First-principles data

octafluorocyclobutane adsorbed on bare GaAs(110), coverage 0.74 per nm², intact by r2SCAN+rVV10 => surface deformation energy 0.01 eV, adsorbate distortion energy 0.02 eV, E_int between the deformed adsorbate and surface -0.44 eV, E_c^nl contribution to E_ads -0.30 eV
α-cristobalite SiO₂(101) slab bearing 4.9 single silanols (≡Si-OH) per square nanometer of surface, band of the O-H stretch of hydrogen-bonded OH bonded to Si (one mode per cell) at the reacting site before the step Hf-O-H* + Zr(NMe2)4 → Hf-O-Zr(NMe2)3* + HNMe2 (earlier: HfCl4 binds at O-H and loses Cl as HCl, then H2O replaces the grafted group's Cl with OH, releasing HCl (three times)), 1.6 nm² cell by rev-vdW-DF2 => average length of the bonds undergoing the stretching vibration 0.994 Å
tetragonal ZrSiO₄ in I4₁/amd, Ir_{Si} center, in the growth that favours it most, with chemical potentials relative to the elements of -0.66 eV for Ir and -7.11 eV for Si by r2SCAN with HSE06 band edges (remark: an unsure finite-size correction; not converged with the cell's size; not checked against measurements) => defect formation energy ΔH_D,q (q = -5, E_F = E_V) 28.02 eV
amorphous 2:1:3 indium-gallium-zinc oxide, O atom (bonded to 1 In, 1 Ga and 1 Zn; 2.91 Å from the defect) at an O vacancy holding one H (charge +1; as H on metal; the missing O was bonded to 2 In and 1 Ga; nearest metals In at 2.1 Å, In at 2.3 Å, Ga at 2.7 Å, Zn at 3.0 Å and Ga at 3.2 Å) by DFT (r2SCAN) (remark: such values missed their lab check; a learned potential made the glass; includes a lasting rearrangement of the glass) => electric quadrupole coupling constant C_Q of the O-17 nucleus 5.41 MHz, η_Q 0.25
a-GaZnO (Ga:Zn = 1:2), O atom (bonded to 1 Ga and 2 Zn; 2.92 Å from the defect) at an O vacancy holding two H (charge 0; as two H on metals; the missing O was bonded to 1 Ga and 3 Zn; nearest metals Zn at 2.0 Å, Ga at 2.2 Å, Zn at 2.3 Å, Zn at 2.3 Å and Ga at 3.3 Å) by LAK on r2SCAN geometries (remark: such values missed their lab check; a learned potential made the glass) => electric quadrupole coupling constant C_Q of the O-17 nucleus 4.06 MHz
tetragonal TiO₂ in P4₂/mnm, rutile-type structure, in tension along [001], other stresses relaxed by DFT (r2SCAN) (remark: on a k-mesh that may miss the band edges; past the first instability in r2SCAN) => calculated E_g at 30% strain in tension 1.64 eV, calculated E_g at 32.5% strain in tension 1.56 eV, calculated E_g at 35% strain in tension 1.49 eV, calculated E_g at 37.5% strain in tension 1.42 eV, calculated E_g at 40% strain in tension 1.35 eV, calculated E_g at 42.5% strain in tension 1.29 eV
interfacial V in the Cu(111)/Ta-TaN(0001) coincidence interface (Ta-terminated TaN, WC structure type), one solute atom per 0.66 nm², matched at 4:3 surface cells, rotated by 30°, TaN strained by -0.6% and -0.6% by DFT (r2SCAN) (remark: not checked against measurements; an idealized interface, with no sites tried inside the TaN; the host has moments that may be an artifact; the conductor would break within itself first) => E_seg^FS, solute from a bulk substitutional site in Cu to the Cu fracture surface (negative = binding) -0.01 eV
α-Al₂O₃, Au_{Al} center, net spin 1 μB at charge -1 and 0 μB at charge -2 by hybrid DFT (HSE06) (remark: such values missed their lab check) => emission linewidth at 0 K for electron capture by the -1 charge state 0.61 eV, emission bandwidth at 0 K for hole capture by a center of charge -2 0.55 eV